First-principles data

Crystal; Space group; System; Functional; Remark; Result
4H-SiC; -; C–P complex (C_i–P_C), at the h site of C, total magnetic moment 0 μ_B for q = +3 and 1 μ_B for q = +2, metastable configuration for q = +2; HISS; "it has rearranged away from the named sites; the pair isn't bound at some charges"; "mass-weighted displacement ΔQ between charge states +3 and +2 1.49 amu^½ Å; largest atomic displacement between the +3 and +2 charge states 0.20 Å"
S_O substitutional defect near the interface of amorphous Al2O3 on 1L MoS2; -; 3.6 Å from interface 1 in a-Al2O3, coordinated by 3 Al; HSE06+D3(BJ); "one site in one model; includes a wider rearrangement of the stack; not converged with the cell's size; this method missed its lab check; includes rebonding"; mass-weighted displacement ΔQ between charge states +2 and 0 9.2 amu^½ Å
monoclinic HfO2; P21/c; Si on Hf's site next to a vacancy of O, on the O site with 3 Hf neighbours at a mean 2.08 Å, net spin 1 μB at charge -1 and 0 μB at charge -2; DFT (r2SCAN); -; "mass-weighted displacement ΔQ between charge states -1 and -2 2.49 amu^½ Å; largest atomic displacement between the -1 and -2 charge states 0.14 Å"
quartz (SiO2); P3_221, trigonal; H–S complex (H_i–S_O), spin magnetic moments of 1 and 0 μB in charge states 0 and -1, respectively, metastable in charge state 0; DFT (r2SCAN); one charge is never the lowest (negative U); "mass-weighted displacement ΔQ between charge states 0 and -1 5.72 amu^½ Å; largest atomic displacement between the 0 and -1 charge states 0.58 Å"
wurtzite AlN; P63mc; Al on N's site, net spin 0 μB at charge +4 and 1 μB at charge +3; DD-r2SCAN; "the same atoms are lower as another defect; one charge is never the lowest (negative U); an unsure charge correction"; "mass-weighted displacement ΔQ between charge states +4 and +3 5.06 amu^½ Å; largest atomic displacement between the +4 and +3 charge states 0.74 Å"
interstitial H near the interface of Si2N2O on Si(001); -; 4.5 Å into the amorphous Si2N2O from interface 2, bonded to 1 N at charge +1, bonded to 1 N at charge -1; hybrid DFT (HSE06); "one site in one model; one charge is only metastable; its rebonding leaves an atom further out short of a bond; the H stays a proton, with its electrons on the stack's own atoms; its depth differs with its charge; this method missed its lab check; includes rebonding"; mass-weighted displacement ΔQ between charge states 0 and -1 8.4 amu^½ Å
Ga-vacancy defect near the interface of a pseudomorphically strained Al0.5Ga0.5N epilayer on GaN(0001); -; GaN (000-1) N-face against Al0.5Ga0.5N, interface 2, 1.6 Å into GaN, site bonded to 4 N; hybrid DFT (HSE06); "one site in one model; the defect moves or rebonds away from this site; not converged with the cell's size; this method missed its lab check; includes rebonding"; mass-weighted displacement ΔQ between charge states +3 and 0 11.7 amu^½ Å
beta-Ga2O3; C2/m; Ca on Ga's site next to a vacancy of O, on the O site with 3 Ga neighbours at a mean 1.91 Å and the Ga site with 6 O neighbours at a mean 2.00 Å, net spin 1 μB at charge 0 and 0 μB at charge -1, in a metastable form at charge -1; DD-r2SCAN; one charge is never the lowest (negative U); "mass-weighted displacement ΔQ between charge states 0 and -1 4.20 amu^½ Å; largest atomic displacement between the 0 and -1 charge states 0.34 Å"